First-principles data

Calculations on FrCs₂TaO₄ (I4̄2m) with HSE06 yield a calculated Eg of 4.54 eV.

Calculations on Al7P3Bi2Sb2 (R3m) with PET-OMAD-S (machine-learned potential) yield a single-crystal elastic constant C44 of 24.72 GPa, a polycrystalline Poisson's ratio ν (Hill average) of 0.299, a polycrystalline longitudinal elastic wave velocity vl of 4.636 km s⁻¹, a speed of sound (shear waves, polycrystal) of 2.482 km s⁻¹ and a Debye temperature from elastic wave velocities of 279.5 K.

With r2SCAN, we obtain for WV₂SiC₄ (P3m1) a volumetric mass density of 6.579 g/cm³, an average nearest-neighbor distance of 1.917 Å, an a of 3.139 Å, a cell parameter along the c axis of 10.70 Å and a mean W-site bond distance (CN = 4) of 2.051 Å.

Calculations on CdGa₂SiAs₄ (I4̄2m) with PBE0-1/3 yield a calculated Eg of 2.37 eV.

With HSE06, we obtain for VRh (Pm3̄m) (remark: doubtful: the cell is unstable against strain in DFT) an incompressibility of 187 GPa.

Calculations on L12 TiAl3 (Pm-3m) with HSE06 yield an E_form of -0.41 eV/atom. Measurements on TiAl3 (I4/mmm) find a formation enthalpy of -34 kcal/mol, or -0.369 eV/atom.

With MS0, we obtain for In₅P₃Sb₂ (R3m) a calculated Eg of 0.00 eV.

Calculations on HfTa₂W₃C₆ (P4mm) with SCAN yield a DOS within ~0.4 eV of EF of 0.380 states/eV per atom.

With r2SCAN, we obtain for NaAu₃TiS₄ (P4̄3m) (remark: doubtful) a mean high-frequency relative permittivity of 7.218 and a polarization-averaged long-wavelength refractive index of 2.687.

Calculations on CoCuW₂P₄ (P3̄m1) with PBEsol yield a lowest zone-center optical phonon frequency (negative if imaginary) of 87.67 cm⁻¹, a ρab (phonon-limited, 300 K) of 25.14 uOhm cm, a phonon-limited resistivity along the c axis at 300 K of 78.51 uOhm cm, an electron-phonon coupling constant λ of 0.388 and an electronic mean free path at T = 300 K of 5.519 nm.

With optPBE-vdW, we obtain for YScS₃ (C2/m) a hole effective mass (harmonic mean over directions) of 1.080 m_0, a frequency of the highest optical mode at Γ in the computed cell of 329.2 cm⁻¹ and a mixing enthalpy with respect to P3̄m1 Sc₂S₃ and P3̄m1 Y₂S₃ of 14.40 meV/atom.

With PBEsol, we obtain for LiRhF₆ (R3̄) a magnetic moment per atom of 0.25 Bohr magnetons per atom.

Calculations on InPbO₃ (P3̄1m) with LDA (remark: without LO-TO splitting) yield a maximum zone-center phonon frequency (no LO-TO splitting) of 628 cm⁻¹.

With OFR2, we obtain for Fe₇Ga (I4/mmm) ((110) plane strained biaxially by -1.5%) a magnetic moment per atom of 2.10 Bohr magnetons per atom.

Calculations on SrMgAg₅ (I4̄m2) with OFR2 (remark: doubtful: it includes the strain energy of another functional's geometry) yield an E_form of -0.19 eV/atom.

With PBEsol, we obtain for LaZn₃Ga (I4mm) a ρλ perpendicular to the c-axis of 13.76 10⁻¹⁶ Ω m², a c-axis resistivity scaling figure of merit (ρ0λ) of 12.73 10⁻¹⁶ Ω m², a polycrystalline Poisson's ratio ν (Hill average) of 0.257, a polycrystalline longitudinal elastic wave velocity vl of 4.499 km s⁻¹, a speed of sound (shear waves, polycrystal) of 2.572 km s⁻¹ and a Debye temperature from elastic wave velocities of 319.7 K.